Simulation summary

Compound & System & Functional & Remark & Zirconium 3d5/2 core-electron binding energy shift (ΔCEBE) from the same level in the substrate [eV] \\
\hline
hydroxylated monoclinic ZrO$_{2}$($\bar{1}$11) surface (4.5 bridging OH/nm²) & surface Zr atom (bonded to 6 O, and to F of the adsorbate; 1.6 Å below the adsorbate-free surface's top heavy atom) beside reacted CF3COOH (split into C2F3O2 (on Zr) and H (on O)), coverage 0.75 per nm² & PBEsol ΔSCF on r2SCAN+rVV10 geometries & its lab check passed, but had no case like this; other products may be lower; less sure for a transition metal in a compound & -0.22 \\